First-principles data

Crystal & Symmetry & Case & Method & Remark & Electron work function [eV] \\
\hline
Y3ZnGa2 & - & (110)-oriented slab, roughly 10 Å in thickness, outermost Ga sites occupied by Al & HSE & doubtful: this k-mesh is coarse for a metal & 3.55 \\
YAu2In & - & (11-20)-oriented slab, about 9 Å thick, orientation given in the ordered crystal's axes, with platinum in place of the outermost gold & DFT-LDA & - & 4.21 \\
Cu8Al (1 1 0) & No. 139 & 10.8 Å thick film & HSE & - & 4.22 \\
Hf2Ti4In3 & C2/m & (100) surface, 13.8 Å film & r2SCAN+D3(BJ) & - & 3.87 \\
BaPdAg2 (10-10) & No. 166 & 8.0 Å thick film & TM & doubtful: the cells may differ in a second way, such as a distortion that only some of them made, so their differences needn't come from the stated change & 3.58 \\
Nb2WTiO8 (0 1 0) & No. 65 & 10.3 Å thick film & HSE & - & 4.00 \\
Ta2BSe2 & - & two-dimensional (2D) nanosheet & r2SCAN+D3(BJ)-ATM & - & 5.27 \\
YSc2Al & P4mm & (110) surface, 4.7 Å film & GGA-PBEsol & - & 3.22 \\
Pd5Zn2Si & Pbam & (100) surface, 10.7 Å film & r²SCAN & - & 4.45 \\
ScRuNiSi2 (1 0 0) & No. 119 & 7.7 Å thick film & HSE & - & 4.50 \\
MoCo3Ni4 (1 0 0) & No. 139 & 8.7 Å thick film & GGA-PBEsol & - & 4.82 \\
Cs2UI6 (10-10) & No. 164 & 14.3 Å thick film & GGA-PBEsol & doubtful & 3.80 \\